DFT results

monoclinic HfO2 [P21/c], phosphorus substitutional on oxygen, oxygen site having 3 hafnium neighbours, mean distance 2.08 Å, excess of spin-up over spin-down worth 0 μB at charge +3 and 1 μB at charge +2, charge +3 relaxed to a metastable form; HSE06 hybrid DFT (remark: it has rearranged away from the named sites; one charge is never the lowest (negative U); such values missed their lab check); E(q = +3, Req of q = +2) − E(q = +3, Req of q = +3): 2.12 eV; E(q = +2, Req of q = +3) − E(q = +2, Req of q = +2): 1.45 eV